DFT results

r²SCAN predicts that BePd₂S₃ in C2/m has a mass density of 4.73 g/cm3, an energy relative to competing phases of 70 meV atom⁻¹ and a cohesion energy of 4.11 eV/atom.
vdW-DF3-opt2 predicts that Ge₂Se₃ in R3̄m has a mass density of 5.73 g/cm3, an energy relative to competing phases of 17 meV atom⁻¹ and a DOS at the Fermi level of 0.46 per eV per atom.
r2SCAN+rVV10 gives LiInSb₂ in Pca2₁ a mass density of 5.35 g/cm3, an energy relative to competing phases of 111 meV atom⁻¹ and a cohesion energy of 2.69 eV/atom.
r²SCAN gives Nb₈W₆O₇ in P4/mmm a mass density of 11.36 g/cm3, an energy relative to competing phases of 75 meV atom⁻¹, a cohesion energy of 7.09 eV/atom and a DOS at the Fermi level of 0.28 per eV per atom.
r²SCAN gives Y₃N₂Te in P6₃/mmc a mass density of 6.25 g/cm3, an energy relative to competing phases of 128 meV atom⁻¹, a cohesion energy of 5.73 eV/atom and a DOS at the Fermi level of 0.23 per eV per atom.
r²SCAN gives NdAu₂Al₂ in P4/nmm a mass density of 9.76 g/cm3, an energy relative to competing phases of -56 meV atom⁻¹ and a DOS at the Fermi level of 0.50 per eV per atom.
r2SCAN+rVV10 gives BaCu3S3 in P63/mmc (no spin) a mass density of 5.29 g/cm3, a cohesion energy of 4.20 eV/atom and a DOS at the Fermi level of 0.476 per eV per atom.
r²SCAN gives GaBP₂ in P4̄m2 a mass density of 3.78 g/cm3, an energy relative to competing phases of 234 meV atom⁻¹ and a cohesion energy of 4.22 eV/atom.